At the r2SCAN level, monoclinic CuS$_3$SnY (P2$_1$/m) (+3% biaxial strain parallel to (001), zero out-of-plane strain) shows an energy relative to the unstrained cell of 12.37 meV/atom and a mean in-plane stress, positive in tension of 2.794 GPa. At the GW (G0W0@HSE06) level, CuAu-I ordered InGaAs2 (P-4m2) shows a computed smallest direct gap of 0.871 eV and a median energy of the optical transitions of 4.584 eV. Experiment gives Ga0.5In0.5As (alloy, F-43m) a band gap of 0.72 eV (polycrystal, 300 K, direct, n = 5e16 to 2.5e18 cm-3, photoconductivity). According to HSE06@PBE, cubic ordered Sr$_{0.75}$Ca$_{0.25}$Se (Pm$\bar{3}$m) has a computed smallest direct gap of 3.092 eV. At the LDA level, InGa4As3Bi2 (R3m) (remark: doubtful: it includes the strain energy of another functional's geometry) shows an energy of formation of -0.10 eV/atom. At the HSE06 level, orthorhombic Ag$_2$Se$_3$ (Fdd2) shows a computed band gap of 0.52 eV. According to PBEsol, tetragonal Cu$_2$RuV (P4/mmm) has an energy of formation of 0.01 eV/atom. At the PBEsol+DMFT level, Zr3Pd4In2 (P-3m1) shows a largest lasting moment of a d shell in the paramagnet of 0.013 μB, a largest instantaneous moment of a d shell of 0.803 μB and a mass enhancement of the quasiparticles of 1.011. According to r2SCAN, tetragonal CoGa$_5$U (P4/mmm) (+2% [001] uniaxial strain) has a lowest optical phonon at the zone centre (negative if imaginary) of 104.3 cm⁻¹. At the PBEsol level, orthorhombic MoNbSi (Pnma) (external pressure of 10 GPa) shows a computed band gap of 0.00 eV. At the SevenNet-0 (machine-learned potential) level, tetragonal ordered Sr$_{2.5}$Ca$_{0.5}$Cd$_2$ (P4/mmm) (biaxial ε$_∥$ = -2%, (001) plane) shows a volume of 36.5 Å³/atom. According to PBEsol, hexagonal AsFe$_3$W$_2$ (P6$_3$/mmc) (at the lattice parameters of W$_2$Fe$_3$P) has a mean distance to the nearest neighbour of 2.398 Å and a mean distance from the As site to its 6 nearest neighbours of 2.306 Å. According to LDA, hexagonal Rn (P6$_3$/mmc) has a hole mass (harmonic mean over directions) of 0.833 m_e. At the r2SCAN+D3(BJ) level, triclinic C$_{30}$H$_{12}$S$_4$ (P$\bar{1}$) shows a shear modulus (Hill average) of 2.44 GPa, a Young's modulus (Hill average) of 6.64 GPa and a Poisson's ratio (Hill average) of 0.363. At the LDA level, tetragonal Co$_4$In$_3$Li (P4/mmm) (remark: doubtful: it includes the strain energy of another functional's geometry) shows an energy of formation of 0.17 eV/atom. According to MACE-MPA-0 (machine-learned potential), tetragonal AsAuHfSi (P4/nmm) has a lowest optical phonon at the zone centre (negative if imaginary) of -58.23 cm⁻¹. According to LDA, tetragonal CaGa$_3$Li (I$\bar{4}$m2) has a density of states within about 0.2 eV of the Fermi level of 0.356 states/eV per atom.